When the reaction Si-H* + HfCp(OMe)3 → Si-OMe* + HfH(C5H5)(OMe)2 (HfCp(OMe)3 = (cyclopentadienyl)trimethoxohafnium) on 2×1-reconstructed Si(100) with both atoms of each dimer terminated by one H apiece (1.18 nm² cell, gas at 10 Pa) is calculated with transition-state theory on r2SCAN+rVV10 (remark: not checked against measurements), the Arrhenius activation energy of desorption of the gaseous product (250 °C) is 0.66 eV, the log10 of the prefactor of desorption of the gaseous product in s⁻¹ (250 °C) is 19.2 and the log10 of the rate constant of desorption of the gaseous product in s⁻¹ (250 °C) is 12.9.